Computed values

Q: What does MACE-MPA-0 (machine-learned potential) give for InAuNi₂ (P4/mmm, tetragonal) (+0.75% biaxial strain in the (100) plane)?
A: The volume per atom is 15.0 A^3/atom.

Q: What does BEEF-vdW give for spinel Ti₂MgO₄?
A: The volume per atom is 11.2 A^3/atom.

Task: estimate the HSE06 hybrid DFT result for InScN₂ (R3̄m, rhombohedral) (on the lattice of YScN2).
Answer: calculated E_gap 2.50 eV

Q: What does DFT (PBEsol) give for In₂MgSe₂Te₂ (C2, monoclinic) (remark: without LO-TO splitting)?
A: The maximum zone-center phonon frequency (no LO-TO splitting) is 263 cm-1.

Q: What does r2SCAN+rVV10 give for Pb2SnI6 (R-3m) (remark: doubtful)?
A: The mh* (harmonic average over directions) is 3.473 m_e.

Task: estimate the PBEsol+SOC result for Al₂Ru₃Mn (P4/mmm, tetragonal) (remark: not the ground state).
Answer: total magnetic moment per atom 0.36 μB/atom

Q: What does r2SCAN meta-GGA give for Li₃Mg (Pm3̄m, cubic) (remark: doubtful)?
A: The mean Fermi velocity ⟨vF⟩ is 8.031 10⁵ m/s.

Task: estimate the HSE06 hybrid DFT result for InPd₂RuMg₃Ge₂ (Amm2, orthorhombic).
Answer: volume per atom 16.8 A^3/atom

Task: estimate the DD-r2SCANH result for ZnScCsF₆ (P312, trigonal).
Answer: calculated E_gap 11.46 eV

Q: What does HISS give for Al₂GaLuO₆ (P4/mmm, tetragonal)?
A: The calculated E_gap is 0.00 eV.

Q: What does HSE06 hybrid DFT give for Ca₃STe₂ (P3̄m1, trigonal)?
A: The volume per atom is 29.1 A^3/atom.

Task: estimate the rVV10 result for CuUGe (P6̄m2, hexagonal).
Answer: volume per atom 19.8 A^3/atom

Q: What does DFT (PBEsol) give for Ag₂CsBr₃ (Cmcm, orthorhombic)?
A: The mh* (harmonic average over directions) is 1.063 m_e, the G_VRH is 4.97 GPa, the Hill Young's modulus EH is 13.07 GPa, the polycrystalline Poisson's ratio ν (Hill average) is 0.313 and the polycrystalline longitudinal sound velocity is 1.925 km/s.

Task: estimate the r2SCAN+rVV10 result for CS₂ (P4₂/mnm, tetragonal) (at 1.5 GPa).
Answer: volume per atom 22.7 A^3/atom

Q: What does r2SCAN meta-GGA give for Ta2V2C3 (R3m)?
A: The DOS near EF (about ±0.2 eV) is 0.381 states/eV per atom.

Q: What does PBEsol+U give for BeMnSe₂ (P4̄m2, tetragonal) (spins up-up-down)?
A: The total magnetic moment per atom is 0.42 μB/atom.